Computed values

r²SCAN with half a core hole run on am-InGaZnO4, O atom (neighbours Ga at 1.84 Å (which has 4 O), Zn at 1.93 Å (4 O), Zn at 2.05 Å (4 O); 2.95 Å from the defect) at an O vacancy (charge 0; the missing O was bonded to 1 Ga and 3 Zn; nearest metals Zn at 1.7 Å, Zn at 1.8 Å, Ga at 1.8 Å, Zn at 2.6 Å and In at 3.4 Å) (remark: such values missed their lab check; a learned potential made the glass) finished: E_onset(with defect) − E_onset(without defect) for the same atom's O K-edge absorption = -0.25 eV, centre-of-gravity shift of the O K-edge absorption spectrum with respect to the same atom in the defect-free cell = 0.00 eV